Task: estimate the r²SCAN-D4/SMD//B3LYP-D4 result for water attack on the SiN_x model cluster Si(NH2)3-NH2 in the aqueous phase with rupture of the Si–N bond (associative reaction in pure water with 6 more waters included explicitly) (remark: this method missed its lab check).
Answer: relative Gibbs energy of the pre-reactive complex (25 °C, separated reactants as zero) 0.0 kJ mol⁻¹, Gibbs free energy of the first transition state (Si-O bond formation) relative to the separated reactants at 25 °C 56.8 kJ mol⁻¹, free energy of intermediate 1 (adduct) at 25 °C with respect to the separated reactants -19.4 kJ mol⁻¹, free energy of intermediate 2 (an adduct) with respect to the isolated reactants at 25 °C -22.6 kJ mol⁻¹, free energy of the second transition state (Si–N bond breaking) relative to the isolated reactants at 25 °C -15.1 kJ mol⁻¹ and Gibbs free energy change from the separated reactants to the product complex at 25 °C -88.4 kJ mol⁻¹

Q: What does transition-state theory on HSE06-D3(BJ)//r²SCAN+rVV10 with a ωB97M-V cluster correction give for the etch step (*N)2(*NH)Si(OH) + H2O(g) + NH3(g) → (*N)(*NH)Si(OH)2 + *NH + NH3(g) (H2O breaking the Si-N back bond (to *N), with NH3 as the proton's relay) on β-Si3N4(0001) with 6.0 NH2 and 6.0 NH per nm² (1.50 nm² cell) (remark: r2SCAN+rVV10 missed its lab check on barriers; this method's largest rise lies between other states)?
A: The base-10 logarithm of the first-order rate constant in s⁻¹ for reaction of the adsorbed reactant at 25 °C is -27.6, the base-10 logarithm of the first-order rate constant in s⁻¹ for reaction of the adsorbed reactant at 250 °C is -10.8 and the base-10 logarithm of the first-order rate constant in s⁻¹ for reaction of the adsorbed reactant at 600 °C is -1.9.

Q: What does RPBE + defect scattering theory give for interstitial O next to a vacancy of Si in RuSi (Pm-3m) (remark: not checked against measurements)?
A: The dρ_0/dc (c → 0) is 41.1 μΩ cm per at.%.

Q: What does PBE0-D3(BJ) on r²SCAN+rVV10 geometries give for the reaction Si-O + NH3 → Si-NH2 + H-O of one molecule with one Si-O bond in amorphous ZrSiO4 (at one 1.68 Å bond picked for a low product, with the attacked Si bonded to 4 O, and the leaving O to 1 Si and 2 Zr at angles of 101° and 129° to the bond) (remark: barely checked against measurements; a learned potential made the glass; other bonds change too; probably about 0.2 eV too low, to judge by coupled cluster on molecules; the search is unsure in glasses with a metal)?
A: The transition-state energy relative to the gas-phase molecule and pristine glass is 1.49 eV.

Q: What does B3LYP-D4/C-PCM give for the aqueous cleavage of the Si-O bond of SiF3-OSi(OH)3 (a cluster model of SiO2) by H3PO4 with H3O⁺ (3 further explicit waters, etchant at 1 mol/L, its parts already together, associative path) (remark: this method missed its lab check)?
A: The ΔG at 25 °C from the lower to the upper of the two points defining the ωB97M-V barrier is 48.0 kJ mol⁻¹.

Task: estimate the DFT (PBEsol) result for the band of the C-H stretch of CH3 bonded to Al and Mo (the lower in wavenumber of 2 such; one mode per cell) at the reacting site after the step AlHMe2 → AlMe2* + H* on bare Mo(110) (1.1 nm² cell) (remark: the product may have lower forms).
Answer: average length of the bonds undergoing the stretching vibration 1.140 Å

Task: estimate the r2SCAN meta-GGA result for a carbon–vacancy defect pair (C_{S}–V_{S}) in 2H-tungsten disulfide (P63/mmc, No. 194) (2H polytype, at the measured lattice, charge 0, C3v symmetry, local vibrational mode: the highest of 2, 2-fold degenerate).
Answer: harmonic wavenumber 785 cm-1, harmonic mode frequency computed with fewer finite displacements for comparison across exchange-correlation functionals 787 cm-1 and vibrational frequency in the harmonic approximation with the defect's C labelled as ¹³C rather than ¹²C 756 cm-1

Task: estimate the r²SCAN-D4/SMD//B3LYP-D4 result for H2O + In(OH)2(NHInCl2(H2O))(H2O) → In(OH)2(NH2)(H2O) + InCl2(OH)(H2O) in aqueous solution (1 M in pure H2O, no dissociation, no explicit solvent waters) (remark: checked against only a few measurements).
Answer: G(products) − G(reactants) at 25 °C 11.1 kJ mol⁻¹